When a surface O atom (bonded to 3 Zn, and to C of the adsorbate; 0.3 Å below the adsorbate-free surface's top heavy atom) beside intact adsorbed HCOOH on adsorbate-free wurtzite-type ZnO(10-10) (surface concentration Γ = 0.75 nm⁻²) is calculated with r2SCAN+rVV10 (remark: at best metastable, as a reacted form is lower), the shortest O–Zn bond length is 1.97 Å, the longest O-Zn bond distance is 2.04 Å and the O(surface)-C(adsorbate) bond distance is 1.47 Å.